Simulation summary

gaseous NbCl5(NHMe2)⁻ (doublet, anion of: pentachloro(dimethylamine)niobium) was studied in ωB97X-D3(BJ), where its largest Cl–Nb–N bond angle equals 171 °.